Formula & Space group & Theory & Remark & Result \\
\hline
YAl$_{3}$N$_{4}$ & Cm & r²SCAN+rVV10 & - & bulk modulus 170 GPa \\
CsB$_{4}$O$_{6}$ & R$\bar{3}$ & DFT (r2SCAN) & - & bulk modulus 44 GPa \\
BiHf$_{4}$Zr$_{3}$O$_{16}$(01$\bar{1}$) & P1 & DFT (r2SCAN) & - & surface energy 1.31 J/m2 \\
Al$_{3}$BC(20$\bar{2}$1) & P6$_{3}$/mmc & DFT (r2SCAN) & may be polar & surface energy 1.98 J/m2 \\